Simulation summary

Hf₅Ge₄ (hafnium germanide) (Pnma) by r2SCAN → mean on site force constant (Hf) 179 N/m, mean on site force constant (Ge) 166 N/m
MgNiP2O7 (P-1) by r2SCAN+U → mean on site force constant (Mg) 156 N/m, mean on site force constant (Ni) 189 N/m, mean on site force constant (P) 1029 N/m, mean on site force constant (O) 378 N/m
Li5GaS4 (P21/m) by r2SCAN → mean on site force constant (Li) 40 N/m, mean on site force constant (Ga) 193 N/m, mean on site force constant (S) 112 N/m
Ba₃TiIr₂O₉ (barium titanium iridium oxide) (P6₃/mmc) by r2SCAN → mean on site force constant (Ba) 93 N/m, mean on site force constant (Ti) 200 N/m, mean on site force constant (Ir) 586 N/m, mean on site force constant (O) 167 N/m
ordered ZnTe₀.₅S₀.₅ (P4̄m2) by r2SCAN → mean on site force constant (Zn) 92 N/m, mean on site force constant (Te) 144 N/m, mean on site force constant (S) 122 N/m
MgPd₂PtO₆ (magnesium palladium platinum oxide) (Cmmm) by r2SCAN → mean on site force constant (Mg) 88 N/m, mean on site force constant (Pd) 535 N/m, mean on site force constant (Pt) 497 N/m, mean on site force constant (O) 261 N/m
Cu₃STaTe₃ (R3m) by r2SCAN+rVV10 → mean on site force constant (Cu) 78 N/m, mean on site force constant (Ta) 326 N/m, mean on site force constant (Te) 144 N/m, mean on site force constant (S) 160 N/m
Cu₃SbSe₃ (Pnma) by r2SCAN → mean on site force constant (Cu) 55 N/m, mean on site force constant (Sb) 111 N/m, mean on site force constant (Se) 115 N/m
Ag₂CuO₄P (P1) by r2SCAN → mean on site force constant (Ag) 57 N/m, mean on site force constant (Cu) 153 N/m, mean on site force constant (P) 896 N/m, mean on site force constant (O) 306 N/m
gamma-N₃Nb₄ by r2SCAN → mean on site force constant (Nb) 209 N/m, mean on site force constant (N) 231 N/m
Rb2(H3PO4)(SeO4) (Pc) by r2SCAN → mean on site force constant (Rb) 35 N/m, mean on site force constant (H) 171 N/m, mean on site force constant (P) 1060 N/m, mean on site force constant (Se) 963 N/m, mean on site force constant (O) 339 N/m
intermetallic YbCu₂ (Imma) by r2SCAN → mean on site force constant (Yb) 84 N/m, mean on site force constant (Cu) 76 N/m
MgMo₂O₁₀P₂ (P1̄) by r2SCAN+U → mean on site force constant (Mg) 172 N/m, mean on site force constant (Mo) 454 N/m, mean on site force constant (P) 988 N/m, mean on site force constant (O) 327 N/m
AuO₆PdTe (C2/c) by r2SCAN → mean on site force constant (Pd) 592 N/m, mean on site force constant (Au) 195 N/m, mean on site force constant (Te) 593 N/m, mean on site force constant (O) 216 N/m
Sc2GeBr2 (R-3m) by r2SCAN+rVV10 → mean on site force constant (Sc) 114 N/m, mean on site force constant (Ge) 146 N/m, mean on site force constant (Br) 64 N/m
TiTa₂O₆ (titanium tantalum oxide) (P4₂/mnm) by r2SCAN+U → mean on site force constant (Ti) 195 N/m, mean on site force constant (Ta) 407 N/m, mean on site force constant (O) 207 N/m
L12 MnPt₃ by r2SCAN → mean on site force constant (Mn) 124 N/m, mean on site force constant (Pt) 190 N/m
Ba₂AlH₇ (barium aluminum hydride) (C2/c) by r2SCAN → mean on site force constant (Ba) 82 N/m, mean on site force constant (Al) 244 N/m, mean on site force constant (H) 58 N/m
thallium fluoroberyllate (Tl₂BeF₄) (Pnma) by r2SCAN → mean on site force constant (Tl) 32 N/m, mean on site force constant (Be) 289 N/m, mean on site force constant (F) 106 N/m
Bi₈Se₉ (bismuth selenide) (R3̄m) by r2SCAN+rVV10 → mean on site force constant (Bi) 84 N/m, mean on site force constant (Se) 70 N/m
BaReH9 (Cmcm) by r2SCAN → mean on site force constant (Ba) 61 N/m, mean on site force constant (Re) 1044 N/m, mean on site force constant (H) 104 N/m
scandium oxybromide (ScOBr) (Pmmn) by r2SCAN+rVV10 → mean on site force constant (Sc) 235 N/m, mean on site force constant (O) 201 N/m, mean on site force constant (Br) 77 N/m
ordered Ta₁.₈Nb₀.₂O₅ (I4̄) by r2SCAN → mean on site force constant (Ta) 531 N/m, mean on site force constant (Nb) 709 N/m, mean on site force constant (O) 245 N/m
BClMg₂N₂ (Pbca) by r2SCAN → mean on site force constant (Mg) 137 N/m, mean on site force constant (B) 613 N/m, mean on site force constant (N) 418 N/m, mean on site force constant (Cl) 57 N/m